{"formula": "β-Sn", "sg": "I4_1/amd, #141", "xc": "PBE+D3(BJ)", "average DOS within approximately ±0.2 eV of the Fermi level [states/eV per atom]": 0.482, "mean magnitude of the group velocity on the Fermi surface [10⁵ m/s]": 12.71}
{"formula": "hexagonal SnCaLi", "sg": "P-6m2, #187", "xc": "r2SCAN", "a [angstrom]": 4.900, "unit cell dimension c [angstrom]": 10.84, "D_calc [g/cm³]": 3.664, "average nearest-neighbor distance ⟨dNN⟩ [angstrom]": 2.979}
{"formula": "tetragonal ordered W0.5Mo0.5O3", "sg": "P4mm, #99", "case": "(001) in-plane biaxial strain of +2%, no out-of-plane cell relaxation", "xc": "PBEsol", "strain-induced change in total energy [meV/atom]": 16.48, "avg. in-plane stress (+ = tension) [GPa]": 9.563}
{"formula": "ZrSe2", "sg": "Fm-3m", "xc": "MACE-MPA-0 (machine-learned potential)", "average volume per atom [Å³/atom]": 23.8}